| compound | system | functional | remark | result |
|---|---|---|---|---|
| α-quartz SiO2(0001) with 9.7 geminal silanols per nm² | S atom (bonded to O and Si of the surface) of reacted atomic S (turned into HOS (with OH from the slab, on Si)), coverage 0.70 per nm² | HSE06 ΔSCF on r2SCAN+rVV10 geometries | its lab check passed, but had no case like this; other products may be lower | core-level S 2p3/2 binding energy (from the vacuum level of the adsorbate-free surface, calibrated to one measured line) 169.64 eV |
| clean (100) surface of copper | S atom (in F3S, which has no bond to the surface; bonded to 3 F) of reacted SF6 (split into F3S (with no bond to the surface) and 3 × F (on Cu)), 0.99 nm⁻² coverage | PBEsol ΔSCF on r2SCAN+rVV10 geometries | its lab check passed, but had no case like this; other products may be lower; a charge-transfer final state, so the main line may lie higher | core-level S 2p3/2 binding energy (from the Fermi level, calibrated to one measured line) 168.30 eV |
| zinc-blende ZnS(110) with a monolayer of H2S (one per top-layer Zn) that is one-third dissociated to SH and H | surface S atom (bonded to Zn, and to Ti of the adsorbate; accepting 2 H bonds from S; 0.1 Å below the adsorbate-free surface's top heavy atom) beside the adsorbed product of the step S-H* + TiCl4 → S-TiCl3* + HCl, 0.82 nm⁻² coverage | PBEsol ΔSCF on r2SCAN+rVV10 geometries | its lab check passed, but had no case like this; the surface is metastable, as it has a lower form; the product may have lower forms | core-level S 2p3/2 binding energy (from the vacuum level of the adsorbate-free surface, calibrated to one measured line) 166.37 eV; core-level S 2p3/2 binding-energy shift (relative to the substrate's own line) -0.10 eV |
| a-Al2O3/a-InGaZnO4 stack | added S atom (bonded to 3 O at 1.48 to 1.54 Å and 1 In at 2.57 Å; 0.9 Å into the amorphous InGaZnO4 from the interface) at an O vacancy with added S (charge +6; 0.9 Å into the amorphous InGaZnO4 from the interface) in a stack | HSE06 ΔSCF | atoms' shifts narrowly missed their lab check; one small model of the interface; includes a wider rearrangement of the stack; an unsure alignment; atoms move off their sites | core-level S 2p3/2 binding energy (from the valence band maximum of amorphous InGaZnO4, calibrated to one measured line) 167.14 eV |